Simulation summary

## Ga5O7(OH) (#186), CB electrons
r2SCAN with spin–orbit coupling results
(S²σ/τ)_max at T = 300 K: 2.2 ×10¹⁰ W/(m K² s)
(S²σ/τ)_max at T = 600 K: 6.0 ×10¹⁰ W/(m K² s)
(S²σ/τ)_max at T = 900 K: 11 ×10¹⁰ W/(m K² s)

## YPSe4 (#2), CB electrons
HSE06 with spin–orbit coupling results
(S²σ/τ)_max at T = 300 K: 7.6 ×10¹⁰ W/(m K² s)
(S²σ/τ)_max at T = 600 K: 17 ×10¹⁰ W/(m K² s)
(S²σ/τ)_max at T = 900 K: 26 ×10¹⁰ W/(m K² s)

## Zr2RuPtSb2 (I-42d), holes
r2SCAN with spin–orbit coupling results
remark: The undoped crystal's own electrons and holes change the coefficient by 10 μV/K or more up to 10¹⁸ per cm³ at 900 K, and the second set's often at heavier doping and lower temperature too. Those values hang on the gap, and on giving electrons and holes the same relaxation time. HSE06 gives these bands a gap of 1.59 eV
(S²σ/τ)_max at T = 300 K: 26 ×10¹⁰ W/(m K² s)
(S²σ/τ)_max at T = 600 K: 60 ×10¹⁰ W/(m K² s)
(S²σ/τ)_max at T = 900 K: 80 ×10¹⁰ W/(m K² s)

## ZrSe5 (#63), valence-band holes
r2SCAN with spin–orbit coupling results
remark: The undoped crystal's own electrons and holes change the coefficient by 10 μV/K or more up to 10¹⁸ per cm³ at 300 K, up to 10¹⁹ at 600 K and up to 10²⁰ at 900 K, and the second set's often at heavier doping and lower temperature too. Those values, of which some even have their sign reversed, hang on the gap, and on giving electrons and holes the same relaxation time. r2SCAN usually makes a gap too narrow. HSE06 gives these bands a gap of 0.19 eV
(S²σ/τ)_max at T = 300 K: 13 ×10¹⁰ W/(m K² s)
(S²σ/τ)_max at T = 600 K: 25 ×10¹⁰ W/(m K² s)
(S²σ/τ)_max at T = 900 K: 43 ×10¹⁰ W/(m K² s)